Q: What does PBEsol ΔSCF on r2SCAN+rVV10 geometries give for a C atom (in C2H5Zn; bonded to 2 H, C and Zn) of reacted ZnEt2 (split into C2H5Zn (on Mo) and C2H5 (on Mo)) on p(2×1)-O/Mo(110) (0.5 ML, threefold hollow) (adsorbed at a surface density of 0.89 × 10¹⁴ per cm²) (remark: its lab check passed, but had no case like this; other products may be lower)?
A: The C 1s XPS peak position on a Fermi-referenced binding-energy scale calibrated with one measured line is 283.30 eV.

Q: What does PBEsol give for rutile TiO2 with 3 Sc for Ti and 1 interstitial Sc in 12 formula units (lowest arrangement found, stress-free, space group P1, the ideal rutile cell's axes a ≤ b) (remark: not checked against measurements; the rutile cell can't hold a distortion that may lower it; undoped rutile TiO2 comes out much too soft; includes local shifts around the defects)?
A: The polar displacement parallel to a averaged over titanium sites is 0.020 Å, the average b-axis polar displacement of titanium atoms is 0.052 Å, the mean Ti polar displacement along the c axis is 0.028 Å and the point-charge polarization with formal ionic charges is 9.5 μC/cm².

Q: What does LAK on r2SCAN geometries give for Si-site-doped SiGe (F-43m) with 8.7×10²⁰ Bi atoms per cm³ (3.7% of that sublattice) (ordered alloy, periodically repeated neutral dopants, lattice constants fixed at the undoped r2SCAN values, no SOC) (remark: not checked against measurements)?
A: The Fermi energy above the conduction band edge for jellium doping of the pure host to the same electron density is 0.252 eV.

Task: estimate the TASK result for a Si dangling bond (backed by three Si, a centre of the Pb family) near the interface of HfO$_2$/SiO$_2$/Si(110) (0.8 Å beneath the top (110) surface of Si in contact with SiO$_2$, interface 1) (remark: one site in one model; the same calculation in HSE06 failed its lab check).
Answer: defect level (0/-1) above E$_V$ of silicon 0.72 eV

Task: estimate the PBEsol result for Ga$_{0.75}$Sc$_{0.25}$N (wurtzite), Gd content 2.08% of cation sites (unstressed single-domain crystal, disorder represented by a single Ga$_{35}$Sc$_{12}$GdN$_{48}$ quasirandom cell) (remark: the same calculation in r2SCAN+rVV10 missed its lab check).
Answer: d33 10.1 pm/V, d31 -4.1 pm/V, d15 -3.8 pm/V and d33,f (clamped film, along c) 6.30 pm/V

Q: What does rev-vdW-DF2 give for MeNH2 adsorbed on bare C54-TiSi2(001) (0.64 intact molecules per nm²) (remark: the thin slab distorts; the surface is metastable, as it has a lower form)?
A: The min. d(N–Ti), adsorbate N to surface Ti is 2.25 Å.

Task: estimate the LDA result for polar o-Hf$_{0.5}$Zr$_{0.5}$O$_2$ co-doped on the cation sublattice with Ca (6.25%) and W (6.25%) (fully relaxed at zero stress, one Hf$_{14}$Zr$_{14}$Ca$_2$W$_2$O$_{64}$ special quasirandom structure, uniform switching path that exchanges the polar and spacer layers) (remark: the same calculation in r2SCAN+rVV10 missed its lab check; real films switch at far lower fields).
Answer: intrinsic switching field from the maximum slope of the energy path, forward 10.2 MV/cm and E$_c$ (intrinsic, max. path slope, backward) 11.8 MV/cm

Q: What does B2GP-PLYP-D3(BJ)//ωB97X-D3(BJ) give for the gas-phase dissociation Hf(NMe2)2(OiPr) → Hf(NMe2)(OiPr) + NMe2 (remark: not checked against measurements)?
A: The bond strength (BDE, 0 K) is 3.75 eV.

Q: What does r2SCAN+rVV10 give for a Si atom (bonded to 2 H and 2 N, and to Co of the surface) of intact adsorbed SiH2(NMe2)2 on bare CoSi2(111), ending in a Si-Co-Si trilayer (coverage 0.91 per nm²) (remark: partly dissociated, with a bond stretched by over 18%)?
A: The r(Si-H) is 1.49 Å, the r(Si-N) is 2.05 Å, the Si(adsorbate)-Co(surface) bond distance is 2.36 Å and the vertical position with respect to the top non-H surface atom prior to adsorption is 1.8 Å.

Q: What does DD-PBE0 on HSE06 geometries give for the Sn-C pair (SnSi–CO) in alpha-quartz SiO$_2$ (charge -1, spin 1/2, about C1 symmetry, nucleus: C with 1 Si at 1.78 Å and 1 Sn at 2.02 Å, part of the defect and with the most spin)?
A: The isotropic HFCC for ¹³C is 60.3 MHz, the ¹³C anisotropic hyperfine parameter b (A∥ = a + 2b) is 66.3 MHz and the ∫(ρ↑ − ρ↓) dV over the atom's Voronoi cell is 0.841 electrons.

Task: estimate the a mean-field microkinetic model on rev-vdW-DF2 (worse than guessing on published processes) result for two-step thermal ALD of Rh on Rh(111), with a [RhCl(CO)$_2$]2 dose followed by a Zn(C$_2$H$_5$)$_2$ dose (doses: 10 Pa for 2 s then 100 Pa for 10 s, with 5 s purges) (remark: this model missed its lab check; the model has no sink for the precursor's carbon, so any that stays limits growth; saturation is unsure, as dense layers rebuild the surface; no growth of Rh, with solid C favoured; that may be false, as this functional puts deposition too far uphill).
Answer: net Rh loading per cycle at T = 100 °C 0.00 atoms/nm²

Q: What does LAK on r2SCAN geometries give for an O atom (bonded to 3 In and 1 Zn; 3.39 Å from the defect) at an O vacancy (charge +2; the missing O was bonded to 2 In, 1 Ga and 1 Zn; nearest metals Ga at 2.1 Å, Zn at 2.4 Å, In at 2.4 Å, In at 2.6 Å and Ga at 3.2 Å) in amorphous In-Ga-Zn-O (In:Ga:Zn = 2:1:2) (remark: such values missed their lab check; a learned potential made the glass)?
A: The C_Q(¹⁷O) is 1.07 MHz.

Q: What does HSE06+rVV10 on r2SCAN+rVV10 geometries give for one In atom on a perfect, vacancy-free 1H-WSe$_2$ ML sheet (freestanding) (adsorption geometry, 81-atom sheet under periodic boundary conditions) (remark: the spin state depends on the k-mesh)?
A: The top filled electronic level, measured from the vacuum level on the side where the atom sits is -3.46 eV and the lowest unoccupied level relative to vacuum on the atom side is -3.15 eV.

Q: What does ωB97M-V without VV10//ωB97X-D3(BJ) give for gaseous VO(OH)2 (name: dihydroxooxovanadium) (remark: not checked against measurements)?
A: The α$_{iso}$ (static, electronic) is 6.58 Å3.

Q: What does r2SCAN+rVV10 give for the reaction [C2F3O2]* + MoCl5 → Cl* + [C2F3O2]MoCl4 at a full inhibitor layer of CF3COOH (bound by CF3COOH + NH2* → C2O2F3* + NH3; 3.4 per nm²), less one molecule per cell, on amorphous Si$_3$N$_4$ with surface densities of 4.3 NH$_2$ and 4.3 NH per nm² (A = 1.16 nm² per cell) (remark: not checked against measurements; its edge-sharing tetrahedra may be unusually reactive; one patch of a glass that a learned potential made; the slab has a lower form)?
A: The apparent barrier (transition state vs. separated reactants) is 1.42 eV, the energy barrier with respect to the adsorbed state is 2.53 eV, the reaction energy from the separated reactants to the adsorbed products is -0.29 eV and the reaction energy from the separated reactants to the separated products is 0.25 eV.

Q: What does HISS give for a V_O–F complex near the a-Al$_2$O$_3$/bixbyite In$_2$O$_3$(001) interface (at a depth of 0.0 Å from interface 1 in bixbyite In$_2$O$_3$) (remark: one site in one model; shallow levels aren't counted)?
A: The most stable charge state from the valence-band maximum to the conduction-band minimum of bixbyite In$_2$O$_3$ is 1 e.

Task: estimate the transition-state theory on optB88-vdW//r2SCAN+rVV10 result for the reaction HfCp(NMe2)3 → C11H22HfN3* + H* (by C-H scission; HfCp(NMe2)3 = (cyclopentadienyl)tris(dimethylamido)hafnium) at a full inhibitor layer of diethyl sulfide (bound by Et2S → C4H9S* + ½ H2; 2.7 per nm²) on clean (111) surface of copper (10 Pa gas pressure, 1.48 nm² cell) (remark: not checked against measurements; a product has no bond to the surface, and might desorb; an unconfirmed saddle; assumes that the H is carried off; with estimated vibrations).
Answer: log10 of the site-normalized net reaction rate in s⁻¹ at 150 °C, with competing channels neglected -7.4, log10 of the site-normalized net reaction rate in s⁻¹ at 250 °C, with competing channels neglected -6.5 and log10 of the site-normalized net reaction rate in s⁻¹ at 350 °C, with competing channels neglected -5.8

Task: estimate the HSE06 result for the H-vacancy pair (H$_{i}$–V$_{O}$) in monoclinic HfZrO$_4$ in Pc, no. 7 (polar orthorhombic phase, Hf and Zr in alternate (001) planes, charge -2, spin 1/2, on the O site with 1 Hf and 2 Zr at a mean 2.11 Å, about C1 symmetry, nucleus: O with 2 Hf at 2.02 to 2.08 Å and 1 Zr at 2.15 Å, 3.24 Å from the atom with the most spin).
Answer: oxygen-17 hyperfine interaction tensor eigenvalue closest to zero -4.39 MHz, ¹⁷O HFC principal value A$_{ii}$ (second largest in magnitude) -4.65 MHz, oxygen-17 hyperfine interaction tensor eigenvalue farthest from zero -18.9 MHz and A$_{iso}$^core(¹⁷O) 3.35 MHz

Task: estimate the LDA on r2SCAN+rVV10 geometries result for the 8-cation-layer CeO$_2$(110) slab (fluorite, Fm-3m) in vacuum (after adsorption of 2 H$_2$O per 42 Å² on each of the two surfaces) (remark: not checked against measurements).
Answer: energy relative to the bulk cubic (fluorite, Fm-3m) phase and free H2O at 0 K 117.6 meV per cation

Q: What does scalar-relativistic r2SCAN give for an isolated pair of neutral O and Ne atoms (lowest electronic state found)?
A: The HOMO energy at 0.3 Å is -5.47 eV, the HOMO energy at 0.35 Å is -5.26 eV, the HOMO energy at 0.4 Å is -4.68 eV, the HOMO energy at 0.45 Å is -3.46 eV, the HOMO energy at 0.5 Å is -3.08 eV and the HOMO energy at 0.6 Å is -1.57 eV.

Q: What does HSE06 give for diffusion of the Ge$_{Y}$-V$_{Y}$ complex in cubic Y$_2$O$_3$ in Ia-3, no. 206 (path: the lowest for long-range travel, charge -2) (remark: a rival form or path lies close; not checked against measurements)?
A: The activation volume for migration (positive when the barrier increases with pressure) is -1.6 Å3, the dE_m/dε for in-plane biaxial strain, (001) plane (ε > 0 in tension, min. over orientations) is -133 meV/%, the dE_m/dε for in-plane biaxial strain, (001) plane (ε > 0 in tension, max. over orientations) is 133 meV/%, the lowest (signed) strain coefficient of the migration energy among orientations, under uniaxial tension along [110] is -76 meV/% and the upper limit over orientations of the slope of hopping barrier versus tensile strain, uniaxial loading along [110] is 75 meV/%.

Q: What does PBEsol ΔSCF on r2SCAN geometries give for As incorporated on the N sublattice (AsN) in wurtzite AlN in P6$_3$mc, no. 186 (charge 0, atom: As with 4 Al at 2.23 to 2.27 Å, part of the defect) (remark: such values missed their lab check)?
A: The As 3d BE shift referenced to the arsenic-on-aluminum defect with charge +2 is -5.85 eV.

Task: estimate the CCSD(T)//ωB97X-D3(BJ) result for the gas-phase metathesis of Rh(CH$_2$CHCH$_2$)(CO)$_2$ with SiH$_3$N(CH$_3$)$_2$ to form Rh(N(CH$_3$)$_2$)(CO)$_2$ and SiH$_3$CH$_2$CHCH$_2$ (remark: not checked against measurements).
Answer: 298 K reaction enthalpy 139.1 kJ/mol

Task: estimate the HSE06 ΔSCF result for a Si atom (bonded to 1 O at 1.64 Å, 1 H at 1.65 Å and 2 Si at 2.33 to 2.35 Å; bonded to the added H; 2.8 Å into the Si from the interface) at an O vacancy with added H (charge +1; 1.3 Å into the Si from the interface) in a stack of (001)Si/SiO$_2$ structure (model no. 2) (remark: atoms' shifts narrowly missed their lab check; one small model of the interface; the frozen core made Si's shifts 12% too large in test molecules).
Answer: Si 2p core-level shift relative to the mean binding energy inside defect-free Si 2.19 eV

Q: What does LAK ΔSCF on r2SCAN geometries give for an O atom (neighbours Ga at 1.81 Å (which has 4 O), Ga at 1.83 Å (4 O), In at 2.18 Å (6 O)) in low-density amorphous structure of InGaZnO$_4$ at 5.53 grams per cubic centimetre (quenched structure 5, no defects) (remark: not checked against measurements; a learned potential made the glass)?
A: The O 1s core-level binding energy shift relative to the O average in the defect-free film is -0.14 eV.

Q: What does HSE06 on r2SCAN geometries give for an O atom (neighbours Ga at 1.78 Å (which has 3 O), Ga at 1.90 Å (5 O), In at 2.20 Å (5 O); 2.95 Å from the defect) at an O vacancy (charge +1; the missing O was bonded to 1 In and 2 Ga; nearest metals Ga at 1.5 Å, Ga at 1.8 Å, In at 2.2 Å, Ga at 3.4 Å and In at 3.4 Å) in amorphous In-Ga-Zn oxide (In:Ga:Zn = 1:4:1) (remark: not checked against measurements; a learned potential made the glass; this form is never the stable one in HSE06)?
A: The isotropic hyperfine interaction constant of the ¹⁷O nucleus is -33.2 MHz, the oxygen-17 principal hyperfine parameter A of smallest magnitude is -18.4 MHz, the intermediate-magnitude principal component of the oxygen-17 hyperfine interaction is -18.9 MHz and the oxygen-17 principal hyperfine parameter A of largest magnitude is -62.1 MHz.

Q: What does r2SCAN+rVV10 give for a substrate-free (100) film of beta-Ga$_2$O$_3$ (C2/m) made up of 6 cationic layers (Miller indices based on a 12.2 × 3.0 × 5.8 Å unit cell, relaxed in-plane lattice constants, areas taken before relaxation, unpassivated) (remark: not checked against measurements)?
A: The lower principal in-plane strain from the bulk's lattice (positive if tensile) is -1.22 %, the higher principal in-plane strain from the bulk's lattice (positive if tensile) is -0.65 % and the energy gained by relaxing the in-plane lattice is 5.9 meV per cation.

Task: estimate the LDA result for polar o-HfO$_2$ co-doped on the cation sublattice with La (12.5%) and Nb (12.5%) (zero external stress, single Hf$_{24}$La$_4$Nb$_4$O$_{64}$ SQS cell, concerted ferroelectric switching via tetragonal geometry) (remark: not checked against measurements).
Answer: switching barrier E$_b$ 28.4 meV per formula unit, energy of the polarization-reversed state with respect to the starting state, for a fixed dopant arrangement -8.1 meV per formula unit and ferroelectric polarization P$_s$ along c, half of the total reversal 2P_s 53.5 μC/cm²

Task: estimate the rev-vdW-DF2//r2SCAN+rVV10 result for the reaction Ga(CH3)2* → GaCH3* + CH3* (decomposition of an adsorbed fragment; the group's CH3 moves to a surface Ga atom that is bonded to its site, and its Ga atom bonds to a surface As atom that is two bonds from its site) at two bonded surface atoms (Ga-CH3 and As-Ga(CH3)2) on otherwise bare GaAs(110) (A = 1.35 nm² per surface cell) (remark: not checked against measurements).
Answer: energy change of the reaction 0.23 eV

Task: estimate the scalar-relativistic LDA result for a two-atom system of uncharged Mg and Sr in free space (lowest state found, E(AB) − E(A) − E(B)) (remark: not checked against measurements).
Answer: interaction energy at a separation of 0.5 Å 951.0 eV, interaction energy at a separation of 0.6 Å 544.9 eV, interaction energy at a separation of 0.7 Å 322.3 eV, interaction energy at a separation of 0.8 Å 203.6 eV, interaction energy at a separation of 0.9 Å 136.9 eV and interaction energy at a separation of 1 Å 95.96 eV

Q: What does PBEsol on rescaled r2SCAN geometries give for a free-standing 0.93 nm thick (111) film of NiSi2 in Fm-3m (9 atomic layers, both faces Si-terminated and cut 0.78 Å above the next Ni layer, 300 K, current along [1-21]) (remark: not checked against measurements)?
A: The Sharvin conductance per unit width with E$_F$ shifted by -0.2 eV is 5.52 G₀/nm, the Sharvin conductance per unit width with E$_F$ shifted by -0.1 eV is 5.59 G₀/nm, the Sharvin conductance per unit width with E$_F$ shifted by +0.1 eV is 9.55 G₀/nm and the Sharvin conductance per unit width with E$_F$ shifted by +0.2 eV is 9.92 G₀/nm.

Q: What does B3LYP-D4/C-PCM give for the second intermediate in the aqueous cleavage of the Si-N bond of Si(NHSiH3)(NH2)2-NHSiH3 (a cluster model of silicon nitride) by acid hydrolysis with H3O⁺ (3 further explicit waters, etchant at 1 mol/L, associative path; at this point: adduct)?
A: The r(Si–N_leaving) is 1.759 Å, the Si-O bond length (entering group) is 1.649 Å and the angle of the new bond relative to the bond to the leaving group is 118 degrees.